Computed values

| Crystal | Symmetry | Method | avg. distance from Fe to its 6 NNs [angstrom] | avg. distance from Mo to its 6 NNs [angstrom] |
|---|---|---|---|---|
| Ta2Fe2MoNi | C2/m | r2SCAN | 2.440 | 2.442 |